First-principles data

| Compound | Space group | System | Functional | Remark | Result | experiment |
|---|---|---|---|---|---|---|
| Cu2TlS2 | I4/mmm, no. 139 | - | PET-OMAD-S (machine-learned potential) | - | bulk modulus 48 GPa | - |
| CuAl3 | R-3m, no. 166 | - | PET-OMAD-S (machine-learned potential) | - | elastic stiffness c44 26.89 GPa; VRH Poisson's ratio 0.363; polycrystalline P-wave velocity 5.392 km s⁻¹; polycrystalline shear wave velocity 2.498 km s⁻¹; θ_D from elastic constants 342.0 K | - |
| Pd | Fm-3m | - | GGA-PBEsol | doubtful | DOS within ~0.4 eV of E_F 1.613 states/eV per atom | - |
| wurtzite AlN | - | +1.5% [11-20] uniaxial strain | GGA-PBEsol | - | polycrystalline P-wave velocity 10.47 km s⁻¹; polycrystalline shear wave velocity 6.060 km s⁻¹; θ_D from elastic constants 913.0 K | unstrained AlN (P63mc): transverse speed of sound 6280 m/s (ceramic); unstrained AlN (wurtzite, P63mc): longitudinal speed of sound 10127 m/s, Debye temperature 1150 K |